Calculated properties

According to DFT-HSE06, Ti6VO12 (P1) has a ΔEf of -3.07 eV atom⁻¹.

At the DFT-r2SCAN level, hexagonal IrCuSi2 (P-6m2) shows a ΔEf of -0.29 eV atom⁻¹.